Ge3N4 (I-43d), C substituting for N, 1 in 16
functional: SevenNet-l3i5 (machine-learned potential)
ΔE$_{sub}$: 2.0 eV

MnP-type platinum silicide, point defect Zn$_{Pt}$, 1-in-16 replacement
functional: DFT (PBE)
ΔE$_{sub}$: 2.2 eV

zinc-blende CuCl (F-43m), Br substituting for Cl, 1 in 16
functional: DFT (PBE)
remark: doubtful: it includes the strain energy of another functional's geometry
ΔE$_{sub}$: 0.2 eV

NiAl$_2$ (P$\bar{3}$m1), point defect Zn$_{Al}$, 1-in-18 replacement
functional: PET-OMAD-S (machine-learned potential)
ΔE$_{sub}$: 0.3 eV

alpha-cristobalite SiO2 (P41212), Ga substituting for Si, 1 in 8
functional: DFT (r2SCAN)
remark: doubtful: it includes the strain energy of another functional's geometry
ΔE$_{sub}$: 6.2 eV

bcc gold, point defect Hf$_{Au}$, 1-in-32 replacement
functional: DFT (PBEsol)
ΔE$_{sub}$: -1.8 eV

Al3Sb2As (P3m1), Hg substituting for Al (next to 1 As and 3 Sb), 1 in 12
functional: PBE+D3
remark: doubtful: it includes the strain energy of another functional's geometry
ΔE$_{sub}$: 1.2 eV

SnSi$_2$Ge$_3$ (I$\bar{4}$m2), point defect Bi$_{Sn}$, 1-in-5 replacement
functional: PET-OMat-S (machine-learned potential)
ΔE$_{sub}$: 0.8 eV

In$_2$Al$_2$N$_3$P (Pmm2), point defect Zn$_{Al}$ (next to 2 N), 1-in-8 replacement
functional: DFT (r2SCAN)
remark: doubtful: it includes the strain energy of another functional's geometry
ΔE$_{sub}$: 1.4 eV

platinum ditelluride (PtTe$_2$) (P$\bar{3}$m1), point defect As$_{Te}$, 1-in-18 replacement
functional: rSCAN
remark: doubtful: it includes the strain energy of another functional's geometry
ΔE$_{sub}$: 0.2 eV

GeSc$_2$Te$_4$, point defect Pb$_{Sc}$ in a sheet, 1-in-8 replacement
functional: MACE-MPA-0 (machine-learned potential)
ΔE$_{sub}$: 2.1 eV

rubidium arsenide (Rb$_3$As) (P6$_3$/mmc), point defect Si$_{As}$, 1-in-6 replacement
functional: DFT (PBE)
ΔE$_{sub}$: 2.5 eV

LiGaS2 (P-3m1), Cl substituting for S, 1 in 18
functional: DFT (PBEsol)
ΔE$_{sub}$: -0.2 eV

TaNbCo$_6$ (Fm$\bar{3}$m), point defect Mo$_{Ta}$, 1-in-4 replacement
functional: DFT (r2SCAN)
ΔE$_{sub}$: 0.9 eV

barium orthostannate (Ba$_2$SnO$_4$) (Pbam), point defect Ga$_{Sn}$, 1-in-4 replacement
functional: optB88-vdW
remark: doubtful: it includes the strain energy of another functional's geometry
ΔE$_{sub}$: 1.1 eV

SnGe2SeTe2 (Cm), In substituting for Ge (site 1 of 2), 1 in 8
functional: DFT (PBEsol)
remark: doubtful
ΔE$_{sub}$: -0.3 eV